formula	symmetry	system	observed	theory	remark	result
chromium molybdenum oxide (Cr3MoO12)	P4, No. 75	-	-	PET-MAD-S 1.6 (machine-learned potential)	doubtful: it relaxed to a cell whose proportions differ from the given one's by over 8%	lowest zone-centre optic mode frequency (negative when imaginary) -374.0 1/cm
orthorhombic perovskite sodium tantalate	Pnma, No. 62	-	-	PBEsol	-	lowest zone-centre optic mode frequency (negative when imaginary) 60.49 1/cm; average ε∞ 5.340; n∞ (orientational average) 2.311
SnSe2	P42/mnm	-	-	PBE	-	lowest zone-centre optic mode frequency (negative when imaginary) -69.64 1/cm
hexagonal lithium antimonide	P6_3/mmc, No. 194	-	-	PBEsol	-	lowest zone-centre optic mode frequency (negative when imaginary) 54.03 1/cm; average ε∞ 8.319
cobalt lead nitride (Co3PbN)	Pm-3m, No. 221	-	-	PET-OMat-S (machine-learned potential)	-	lowest zone-centre optic mode frequency (negative when imaginary) 128.7 1/cm
Co-Pd-Ni compound Co2PdNi	Cmmm, No. 65	-	-	EAM (force field)	-	lowest zone-centre optic mode frequency (negative when imaginary) 94.63 1/cm
Mn-Co-Ni compound Mn2CoNi	Pmmm, No. 47	-	-	PET-OMat-S (machine-learned potential)	not the ground state	lowest zone-centre optic mode frequency (negative when imaginary) 176.2 1/cm
ordered Sc0.5In0.5N	R-3m, No. 166	biaxially strained by -2.4% in the (0001) plane	-	LDA	-	lowest zone-centre optic mode frequency (negative when imaginary) 146.4 1/cm
tin zinc oxide (SnZn3O4)	Cm, No. 8	-	-	MACE-MPA-0 (machine-learned potential)	-	lowest zone-centre optic mode frequency (negative when imaginary) 44.29 1/cm
Zr2HfSiS8	P-4m2, No. 115	-	-	MACE-MPA-0 (machine-learned potential)	-	lowest zone-centre optic mode frequency (negative when imaginary) -77.66 1/cm
barium titanium hafnium oxide (BaTi2HfO6)	P4/mmm, No. 123	-	-	SevenNet-0 (machine-learned potential)	-	lowest zone-centre optic mode frequency (negative when imaginary) -183.8 1/cm
SiO2 (silica)	P6_522, No. 179	under uniaxial strain of +1.5% in the [0001] direction, other dimensions fixed	unstrained SiO2 (quartz, P3121): size of the birefringence 0.009 (amethyst quartz); unstrained SiO2 (α-quartz, P3121): electronic permittivity 2.4, refractive index 1.5442 (at 589.2 nm)	PBEsol	-	lowest zone-centre optic mode frequency (negative when imaginary) 19.86 1/cm; average ε∞ 2.007; n∞ (orientational average) 1.417; signed birefringence (nε − nω) 0.010
ZrHfSnSrO6	R3m, No. 160	-	-	PBE	-	lowest zone-centre optic mode frequency (negative when imaginary) -107.6 1/cm
indium gallium aluminum phosphide (InGaAlP3)	P3m1, No. 156	+2% biaxial (0001) strain at constant perpendicular cell length	-	PBEsol	-	lowest zone-centre optic mode frequency (negative when imaginary) 58.45 1/cm
ordered W0.5Mo0.5Se2	-	2D slab, uniaxial strain εxx = +2.4%, x ∥ shortest lattice vector	-	PBEsol	-	lowest zone-centre optic mode frequency (negative when imaginary) 102.2 1/cm
SiC	Amm2	+1% biaxial strain in the (001) plane	-	PBEsol	-	lowest zone-centre optic mode frequency (negative when imaginary) 178.8 1/cm
TiSiC2	P3m1, No. 156	biaxially strained by +0.8% in the (11-20) plane	-	MACE-MPA-0 (machine-learned potential)	-	lowest zone-centre optic mode frequency (negative when imaginary) 186.5 1/cm
sodium magnesium fluoride (Na2MgF4)	I4/mmm, No. 139	-	-	PBE+D3(BJ)	-	lowest zone-centre optic mode frequency (negative when imaginary) -43.63 1/cm; average ε∞ 1.883; n∞ (orientational average) 1.372; signed birefringence (nε − nω) -0.011
Ni2Co21B6	Fm-3m	-	-	MACE-MPA-0 (machine-learned potential)	-	lowest zone-centre optic mode frequency (negative when imaginary) 87.31 1/cm
MoSe2 (molybdenum diselenide)	-	2D slab, ε_biax = +1.5% in plane	-	GFN1-xTB (tight binding)	-	lowest zone-centre optic mode frequency (negative when imaginary) 137.1 1/cm
ordered HgS0.5Se0.5	Cm, No. 8	-	-	Stillinger-Weber (force field)	-	lowest zone-centre optic mode frequency (negative when imaginary) 48.66 1/cm
gallium lutetium oxide (GaLuO3)	Cm, No. 8	-	-	MACE-MPA-0+D3(BJ) (machine-learned potential)	doubtful: the cells may differ in a second way, such as a distortion that only some of them made, so their differences needn't come from the stated change	lowest zone-centre optic mode frequency (negative when imaginary) 78.65 1/cm
Fe8CoNi3	P-3m1	-	-	SevenNet-0 (machine-learned potential)	-	lowest zone-centre optic mode frequency (negative when imaginary) 33.47 1/cm
BaSi (barium monosilicide)	Cmcm, No. 63	-	-	PBEsol	-	lowest zone-centre optic mode frequency (negative when imaginary) 75.43 1/cm
Ga2Se3 (gallium(III) selenide)	R-3m, No. 166	-	-	PBE+D3(BJ)	-	lowest zone-centre optic mode frequency (negative when imaginary) -93.51 1/cm
vanadium molybdenum nitride (VMoN2)	P-3m1, No. 164	biaxially strained by +3% in the (0001) plane	-	r2SCAN	-	lowest zone-centre optic mode frequency (negative when imaginary) 210.3 1/cm
In2PAs	P3m1	-	-	GFN1-xTB (tight binding)	-	lowest zone-centre optic mode frequency (negative when imaginary) 17.12 1/cm
SnZrSi2O8	Immm, No. 71	-	-	SevenNet-0 (machine-learned potential)	-	lowest zone-centre optic mode frequency (negative when imaginary) 63.83 1/cm
2H-gallium arsenide	-	under uniaxial strain of +1.5% in the [0001] direction, other dimensions fixed	-	PBEsol	-	lowest zone-centre optic mode frequency (negative when imaginary) 55.48 1/cm
V-Zn compound VZn3	Pm-3m, No. 221	biaxially strained by -4.5% in the (001) plane	-	r2SCAN	-	lowest zone-centre optic mode frequency (negative when imaginary) 159.5 1/cm
CaFCl	P6_3/mmc, No. 194	biaxially strained by -1% in the (11-20) plane	unstrained CaFCl (phase not stated): refractive index 1.635 (at 589 nm, least principal value)	PBE	-	lowest zone-centre optic mode frequency (negative when imaginary) 53.22 1/cm; average ε∞ 2.923; n∞ (orientational average) 1.710
Li-Pd-Zn compound LiPd2Zn	Fm-3m, No. 225	-	-	PBE	doubtful: differences from other cells or methods may come from unequal k-meshes, smearings or other settings	lowest zone-centre optic mode frequency (negative when imaginary) 145.5 1/cm